Computed values

## fluorinated bixbyite In2O3(111), with 3.4 F per nm², top In atom (originally bonded to 3 O and 3 F) carrying 1 H (the surface has 1 F fewer), 1.78 nm² cell
r2SCAN+rVV10 results
remark: a state may be metastable
Bader charge of the In atom: 1.89 e
displacement of the In atom toward the vacuum: 0.09 Å
shortest bond distance from the In atom to the surface: 2.13 Å
number of bonds still linking the In atom to the surface: 5